First-principles data

1. SnPbO3 (Pm-3m): MACE-MPA-0 (machine-learned potential) energy of formation -0.79 eV per atom
2. TiSnS3Se (P3m1): PBE+D3(BJ) energy of formation -0.87 eV per atom
3. Ag3NO4 (P-43n): SevenNet-l3i5 (machine-learned potential) energy of formation 0.04 eV per atom
4. B2NSb (R3m): GGA-PBEsol energy of formation 0.69 eV per atom
5. Gd3MnFeC6 (P63/m): PBE+U energy of formation -0.22 eV per atom
6. In2AlNP2 (P3m1): MACE-MPA-0 (machine-learned potential) energy of formation -0.17 eV per atom
7. PbSi2C3 (P6_3mc): GGA-PBEsol energy of formation 0.53 eV per atom
8. Ti2Pt2AlP (R3m): r²SCAN energy of formation -1.01 eV per atom